Computed values

Crystal, Space group, Theory, Result
AsN2H6, P-1, r²SCAN+rVV10, electron effective mass along a 0.080 mₑ; effective electron mass along a direction 13° from [010] 12 mₑ; electron effective mass at 13° from the normal to the ab plane 24 mₑ
orthorhombic Sr2TbInS5, "Cmc2_1, no. 36", DFT-r2SCAN, electron effective mass along a 0.25 mₑ; electron effective mass m_e* along the c direction 0.41 mₑ; electron effective mass along the b axis 1.2 mₑ
tetragonal Er2P3N7, "P-42_1m, no. 113", DFT-r2SCAN, ab-plane effective electron mass 0.55 mₑ; electron effective mass m_e* along the c direction 1.2 mₑ
orthorhombic CuAlCl4, "Pna2_1, no. 33", r²SCAN+rVV10, electron effective mass m_e* along the c direction 0.40 mₑ; electron effective mass along a 0.42 mₑ; electron effective mass along the b axis 0.44 mₑ
NaSn2VBr8, P2/m, r²SCAN+U+rVV10, electron effective mass m_e* along the c direction 1.7 mₑ
orthorhombic LaGdO3, "Pnma, no. 62", DFT-r2SCAN, electron effective mass along a 5.3 mₑ; electron effective mass along the b axis 6.7 mₑ; electron effective mass m_e* along the c direction 11 mₑ
orthorhombic Tl3ICl2, "Immm, no. 71", r²SCAN+rVV10, electron effective mass m_e* along the c direction 0.34 mₑ; electron effective mass along a 0.35 mₑ; electron effective mass along the b axis 0.41 mₑ
monoclinic C5H5CuIN3O2, "P2_1/c, no. 14", r²SCAN+rVV10, electron effective mass along a 13 mₑ; electron effective mass along the b axis 20 mₑ
orthorhombic La2MgH8, "Immm, no. 71", DFT-r2SCAN, electron effective mass m_e* along the c direction 0.38 mₑ; electron effective mass along the b axis 0.67 mₑ; electron effective mass along a 0.69 mₑ
GdPSeS3, P-1, r²SCAN+rVV10, effective electron mass along a direction 13° from [010] 0.68 mₑ; electron eff. mass (22° off the (100) normal) 1.2 mₑ; conduction-band effective mass at 19° from the c axis 5.5 mₑ
CoPdBr4, C2/c, r²SCAN+U+rVV10, effective electron mass at 6° to the a direction 0.68 mₑ; electron effective mass along the b axis 2.3 mₑ; electron effective mass at 6° from the normal to the ab plane 5.0 mₑ
monoclinic Na2Sr3US6, "C2/m, no. 12", r²SCAN+rVV10, electron effective mass at 19° from the normal to the ab plane 6.1 mₑ; effective electron mass at 19° to the a direction 10 mₑ; electron effective mass along the b axis 24 mₑ